First-principles data

- Na2SnI4 (Fmmm, #69), gap: HSE06, wavelength: 589, thickness: 500: r²SCAN with independent particles and HSE06's gap polarization anisotropy of the absorption onset 0.61 eV, α(589 nm) 0.00 per μm, theoretical maximum solar cell efficiency for a film 500 nm thick 10.5 %, ion-clamped dielectric constant within the independent-particle approximation (IPA) 4.99
- BaRh2B2 (I4/mmm, #139), wavelength: 633, thickness: 10: GGA-PBEsol minimum plasma energy over polarizations 2.56 eV, Ep,mid/Ep,max of the three principal plasma energies 1, optical reflectivity at a wavelength of 633 nm 39 %, Q_LSP (−ε′/ε″) at 633 nm 0.00, L* 69, CIE a* -2
- K2PdCl6 (Fm-3m, #225): HSE06 hybrid DFT computed minimum direct energy gap 2.47 eV, ρ 2.73 g/cm³, decomposition energy (negative if stable) -38 meV/atom
- NaAgY2S4 (Imma, #74): r2SCAN meta-GGA cell volume per atom 22 Å³ per atom
- CrSBr (Pmmn, #59): r²SCAN+rVV10 conduction-band density of states effective mass 3.46 m₀, electron effective mass in the lightest direction 0.23 m₀, heaviest principal electron mass 33.4 m₀, CB to CB+1 separation ΔE at the CBM k-point 0.00 eV, hole density-of-states effective mass 0.87 m₀, minimum eigenvalue of the hole effective-mass tensor 0.50 m₀
- Li2TiGeB2O8 (I-4, #82): an optimally tuned hybrid with spin-orbit coupling computed bandgap energy 7.3 eV
- ThPtAl (P-62m, #189): r2SCAN meta-GGA lowest principal value of ρe-ph at 300 K from the r2SCAN functional 26.24 μΩ-cm
- RhBO3 (R-3c): QSGW computed bandgap energy 4.0 eV
- MgSeS (P213, #198): perturbation theory for the dielectric response (r²SCAN) high-frequency relative permittivity used in polaron modelling 5.83
- Rb2(Cl3)(ClO4) (I-42m, #121): HSE06, of the electrons alone, at long wavelengths double refraction 0.323, refraction index 1.524
- Ta3WS8 (P63/mmc, #194): r2SCAN meta-GGA Ep,mid/Ep,max of the three principal plasma energies 1, mean interband contribution to Im ε between 800 and 2500 nm 5.5, volume-normalized absorption cross-section of a small spherical particle in water, averaged over λ = 700–1350 nm 9.2 μm² per μm³, volume-normalized absorption cross-section of a small spherical particle in water, averaged over λ = 400–700 nm 3.0 μm² per μm³
- Mg(BF4)F (C2/c): r²SCAN+rVV10 min ω_opt(Γ) 56 cm-1, highest Γ-point phonon frequency including LO–TO splitting 1198 cm-1
- In3AsSe2S (R3m, #160): a calculation of effective masses (r²SCAN on HSE06+D3's structure, without spin-orbit coupling) minimum eigenvalue of the hole effective-mass tensor 0.49 m₀, effective hole mass mh* along the direction of largest mass 24.97 m₀, energy separation between the highest and second-highest valence bands at the VBM k-point 0.00 eV, minimum CB to CB+1 separation ΔE_min around the CBM 1.52 eV, minimum VB1–VB2 splitting over states near the VBM 0.00 eV
- BaCN2 (Pnnm, #58): r2SCAN meta-GGA net magnetization 0.0 Bohr magnetons per atom
- AlSiSe3 (R-3, #148): r²SCAN+rVV10 ρ 4.29 g/cm³, decomposition energy (negative if stable) -6 meV/atom, cohesive energy of the solid 4.06 eV atom⁻¹
- fcc Ga: r2SCAN meta-GGA E_f 0.1 eV atom⁻¹
- K2NiFeO4 (I-4, #82): r²SCAN+U cell volume per atom 15 Å³ per atom
- BaCuS4 (P4/m, #83): isotropic Eliashberg theory in PBEsol superconducting critical temperature Tc from the isotropic Eliashberg equations 0.0 K
- Na2ZnGeO4 (Pc): r2SCAN meta-GGA high-frequency dielectric constant ε∞ 2.88, min ω_opt(Γ) 99 cm-1, highest Γ-point phonon frequency including LO–TO splitting 796 cm-1, mean polar phonon frequency 295 cm-1
- RuP3 (Im-3, #204): GGA-PBEsol direction-averaged CLTE (PBEsol, full QHA, T = 300 K) 3.7 10⁻⁶/K, magnitude ratio of negative to positive mode contributions to the CTE at 300 K (PBEsol) 39 %
- ZrVO3(PO4) (P213): r2SCAN meta-GGA (remark: without LO-TO splitting) maximum zone-center phonon frequency (no LO-TO splitting) 1193 cm-1
- Hg3GeSeS4 (P1, #1): r2SCAN meta-GGA electron effective mass in the lightest direction 0.15 m₀, heaviest principal electron mass 0.22 m₀, conduction-band density of states effective mass 0.18 m₀, CB to CB+1 separation ΔE at the CBM k-point 2.32 eV, minimum CB to CB+1 separation ΔE_min around the CBM 2.17 eV, minimum eigenvalue of the hole effective-mass tensor 0.54 m₀
- BaSbClF6 (R3m, #160): r2SCAN meta-GGA computed Kane energy at the minimum direct band gap 0.23 eV
- anti-CdI2-type Ti2O (P-3m1): GGA-PBEsol intrinsic (phonon-limited) resistivity along the easy transport direction at 300 K 14.02 μΩ-cm, electrical resistivity anisotropy ratio (max/min) 2.38, phonon-limited electrical resistivity at 77 K from the Ziman formula 1.48 μΩ-cm, phonon-limited (1/ρ)(dρ/dT) at T = 300 K 0.43 % per K, electron momentum relaxation time at 300 K (Drude model) 16.0 fs, Drude plasma frequency ωp from PBEsol 3.65 eV
- LiLu2Te3 (Immm, #71): r²SCAN+rVV10 cell volume per atom 27 Å³ per atom
- Ni2RuAl2 (I4/mmm, #139): r2SCAN meta-GGA net magnetization 0.2 Bohr magnetons per atom
- Nb6SnTe (Pm-3, #200): r2SCAN meta-GGA E_f -0.3 eV atom⁻¹
- SrCaTl14 (P-6m2): r2SCAN meta-GGA cell volume per atom 30 Å³ per atom
- Nb3AuB4 (P-6m2): r2SCAN meta-GGA E_f -0.6 eV atom⁻¹
- Zr3In (I4/mmm, #139): GGA-PBE smallest principal value of the plasma frequency tensor 2.56 eV, largest principal plasma frequency 4.09 eV, square root of the Fermi-surface average of v_F² 3.39 10⁵ m/s, ρ × λ 13.6 10⁻¹⁶ Ω m², resistivity–mean free path product along the most favorable axis 11.1 10⁻¹⁶ Ω m², ρ × λ (worst-case axis) 24.8 10⁻¹⁶ Ω m²
- 3R-WSe2: optB86b-vdW net magnetization 0.0 Bohr magnetons per atom
- SbOBr (P21/m, #11): r²SCAN+D4 highest nuclear quadrupole resonance frequency of ¹²¹Sb 125.3 MHz